First-principles data

* monoclinic AlGa5N6 [No. 8], neutral N monovacancy (site 6 of 6), relative to the pure elements, supercell of 24 atoms: DFT (PBEsol) formation energy 3.7 eV
* tetragonal PTO [No. 99], neutral interstitial H, relative to the pure elements, supercell of 30 atoms: SevenNet-0 (machine-learned potential) (remark: doubtful: it relaxed to a cell whose proportions differ from the given one's by over 8%) formation energy 0.6 eV
* MgAl2 [Cmmm], neutral B interstitial, 36-atom cell, Mg-rich: r2SCAN meta-GGA formation energy 0.9 eV
* rhombohedral GaInAsSb [No. 160], neutral Sb interstitial, relative to the pure elements, supercell of 52 atoms: DFT-LDA formation energy 2.2 eV
* monoclinic Al5Cu2AgIr2 [No. 8], neutral Cu monovacancy (10-fold site), relative to the pure elements, supercell of 30 atoms: DFT (PBE) formation energy 1.1 eV
* trigonal GaAlCu2O4 [No. 164], neutral Cu monovacancy, relative to the pure elements, supercell of 32 atoms: DFT (PBE) formation energy 1.1 eV
* cubic MoV4Ta [No. 216], neutral Mo monovacancy, relative to the pure elements, supercell of 24 atoms: SevenNet-0 (machine-learned potential) formation energy 3.8 eV
* gallium(II) selenide, neutral Se monovacancy in a sheet, 36-atom supercell, Se-rich conditions: revPBE+D3(BJ) (remark: doubtful: it includes the strain energy of another functional's geometry) formation energy 2.7 eV
* sodalite-type magnesia, neutral O monovacancy, 24-atom supercell, Mg-rich conditions: DFT (PBE) formation energy 0.7 eV
* rhombohedral Ge7Si [No. 160], neutral Si monovacancy, 32-atom supercell, Si-rich conditions: DFT-LDA (remark: doubtful: it includes the strain energy of another functional's geometry) formation energy 2.4 eV
* orthorhombic tantala [No. 55], neutral Ta interstitial, 28-atom supercell, O-rich conditions: SevenNet-l3i5+D3(BJ) (machine-learned potential) formation energy 12.8 eV
* rhombohedral Zn2SeTe [No. 160], neutral Zn-on-Se antisite defect, relative to the pure elements, supercell of 28 atoms: r2SCAN meta-GGA (remark: doubtful: it includes the strain energy of another functional's geometry) formation energy 4.4 eV
* trigonal MoTiC [No. 156], neutral C monovacancy, relative to the pure elements, supercell of 27 atoms: DFT (PBE) (remark: doubtful: it includes the strain energy of another functional's geometry) formation energy 2.2 eV
* tetragonal NiCoSi4 [No. 123], neutral Si monovacancy, relative to the pure elements, supercell of 24 atoms: DFT (PBE) formation energy 2.0 eV
* Ge3Si4 [Cm], neutral Si vacancy (site 6 of 8), 42-atom cell, Si-rich: MACE-MPA-0 (machine-learned potential) formation energy 2.5 eV
* WMoSeTe3 [P3m1], neutral Mo vacancy, 24-atom cell, from the pure elements: DFT (PBE) (remark: doubtful: it includes the strain energy of another functional's geometry) formation energy 3.6 eV
* La2Al2I [P63/mmc], neutral La vacancy, 30-atom cell, from the pure elements: DFT (PBEsol) formation energy 2.8 eV
* tetragonal Rh2NdSi2 [No. 139], neutral Nd-on-Rh antisite defect, relative to the pure elements, supercell of 25 atoms: r2SCAN meta-GGA (remark: doubtful: it includes the strain energy of another functional's geometry) formation energy 4.5 eV
* orthorhombic MoNb2Si6 [No. 21], neutral Mo monovacancy, relative to the pure elements, supercell of 36 atoms: r2SCAN meta-GGA formation energy 3.7 eV
* GaAl2As2Sb [P3m1], neutral As vacancy (next to 1 Al and 3 Ga), 24-atom cell, from the pure elements: DFT-LDA (remark: doubtful) formation energy 2.7 eV
* tetragonal AlInPt [No. 119], neutral In monovacancy, (001) biaxial strain ε = +3.6%, 24-atom cell, relative to the pure elements: DFT (PBEsol) (remark: doubtful) formation energy 2.4 eV
* antiperovskite SnCa3O [No. 221], neutral Ca monovacancy, relative to the pure elements, supercell of 35 atoms: PET-MAD-S 1.6 (machine-learned potential) formation energy 2.2 eV
* rhombohedral ZnCdGe2O6 [No. 146], neutral Ge monovacancy (site 1 of 2), relative to the pure elements, supercell of 40 atoms: SevenNet-0 (machine-learned potential) formation energy 9.2 eV
* Ga5AlP3As3 [Pmm2], neutral Ga-on-P antisite (site 1 of 3), 24-atom cell, from the pure elements: PBE+D3(BJ) (remark: doubtful: it includes the strain energy of another functional's geometry) formation energy 2.4 eV